DFT (r2SCAN) run on Pt3Au [#139] finished: density ρ = 20.56 g/cm^3, E_hull (compound itself excluded from the hull) = 64 meV atom⁻¹, cohesion energy = 5.05 eV per atom, DOS at the Fermi level = 1.29 per eV per atom
DFT (r2SCAN) run on Na2EuO3 [#65] finished: density ρ = 4.68 g/cm^3, E_hull (compound itself excluded from the hull) = 35 meV atom⁻¹, cohesion energy = 4.22 eV per atom, DOS at the Fermi level = 0.35 per eV per atom
DFT (r2SCAN) run on ScMnH8 [#111] finished: density ρ = 2.77 g/cm^3, cohesion energy = 2.51 eV per atom, DOS at the Fermi level = 0.103 per eV per atom
DFT (PBE) run on LaRe4B4 [#86] finished: density ρ = 12.84 g/cm^3, E_hull (compound itself excluded from the hull) = 39 meV atom⁻¹, cohesion energy = 7.05 eV per atom, DOS at the Fermi level = 0.53 per eV per atom